Au2 O10 Pd7 [No. 80]
functional: DFT (r2SCAN)
crystallographic density D_x: 8.69 g/cm³
formation energy with respect to competing phases: 34 meV/atom
cohesive energy: 3.80 eV per atom
electronic DOS g(E_F): 0.09 per eV per atom

FeNiB2 [Pmc21]
functional: DFT (r2SCAN)
formation energy from the elements: -0.2 eV per atom

Be2 Ge3 O8 [No. 12]
functional: DFT (r2SCAN)
shear modulus G: 136 GPa
tensile modulus: 338 GPa

Al4 Ga2 O9 [No. 165], (01-12) slab
functional: DFT (r2SCAN)
surface energy: 1.8 J m⁻²

Bi1 La6 S7 [No. 146]
functional: r²SCAN, with independent particles
imaginary part of the film's refractive index at 193 nm: 2.06
index of refraction of the film at 193 nm: 2.06
thickness giving an optical density (OD) of 3 at a wavelength of 193 nm: 51 nm

Li6Zn2Ta5Sb5O30 [P1]
functional: DFT (r2SCAN)
shear modulus G: 106 GPa
tensile modulus: 258 GPa

WRe2N [P-6m2]
functional: DFT (r2SCAN)
crystallographic density D_x: 18.84 g/cm³
cohesive energy: 6.94 eV per atom
electronic DOS g(E_F): 0.547 per eV per atom

Cs2 O3 Sn1 [No. 63]
functional: DFT (r2SCAN)
incompressibility: 47 GPa

Ag1 Cu1 Sc2 Te4 [No. 160], temperature: 900, bands: hse06, carriers: electrons, doping: 19
functional: phonons at Γ and the response to a field (r²SCAN)
static dielectric constant used in AMSET: 20.2
effective PO phonon energy ħω_PO: 25 meV

Rb4Cu6O5 [P31m]
functional: r²SCAN+U
average volume per atom: 22 Å³/atom

Re2 Ta1 Ti1 [No. 166], (11-26) slab
functional: DFT-PBEsol
surface energy: 3.7 J m⁻²

ordered CuGeAs0.5P1.5 [No. 31]
functional: DFT (r2SCAN)
computed VBM–CBM gap: 0.0 eV